HSE06 hybrid DFT predicts that the Nb5Mo3(110) surface (P4/mmm) (4.5 Å thick layer) (remark: doubtful: it includes the strain energy of another functional's geometry) has a surface energy of 2.74 J/m².